Formula	Space group	System	Method	Work function [eV]
Cs2Pd4In3	P-3m1	(0001)-oriented surface	r2SCAN+rVV10	2.1
CsLi3Pt6	P-31m	(0001)-oriented surface	DFT-PBE	1.3
YNb9	P4/nmm	(001) surface	DFT-PBE	3.0
Ca2NiCu	Fm-3m	(210) surface, no spin	DFT-r2SCAN	2.6
IrPtSi	Pnma	(210)-oriented surface	DFT-r2SCAN	5.2
Ba3Ir2Ga	P6_3/mmc	(21-30)-oriented surface	DFT-r2SCAN	2.2
LaReSi	P4/nmm	(001)-oriented surface	DFT-r2SCAN	2.3
Li2PtAl	F-43m	(110)-oriented surface	DFT-r2SCAN	3.9